Computed values

r2SCAN on r2SCAN+rVV10 geometries run on F-terminated amorphous Al2O3 (7.2 F nm⁻²), surface Al atom (bonded to F and 4 O, and to C of the adsorbate; 1.8 Å below the adsorbate-free surface's top heavy atom) beside intact adsorbed CO, coverage 0.90 per nm² (remark: one small patch, and a learned potential made the glass; the surface is metastable, as it has a lower form) finished: ground-state Bader charge of Al = 2.52 e, final-state Bader charge of Al, including the core-hole charge = 2.96 e
r2SCAN on r2SCAN+rVV10 geometries run on bare AlN(10-10) surface, surface Al atom (bonded to 3 N, and to O of the adsorbate; 0.1 Å below the adsorbate-free surface's top heavy atom) beside intact adsorbed H2O2, coverage 1.08 per nm² (remark: at best metastable, as a reacted form is lower) finished: ground-state Bader charge of Al = 2.41 e, final-state Bader charge of Al, including the core-hole charge = 2.72 e